Simulation summary

Q: What does LAK give for SiGe (P63/mmc) (remark: doubtful: it includes the strain energy of another functional's geometry)?
A: The energy relative to the Cm structure is 598.5 meV/atom.

Task: estimate the DFT (LDA) result for Cu4ClI3 (Cm).
Answer: calculated smallest direct gap 0.706 eV

Task: estimate the DFT-PBEsol result for InNa5Se2S2 (P21).
Answer: shortest distance from Na to its first shell of neighbours 2.712 Å and longest distance from Na to its first shell of neighbours 3.714 Å

Task: estimate the HSEsol result for HfSnZn2O6 (R3).
Answer: calculated band gap 4.16 eV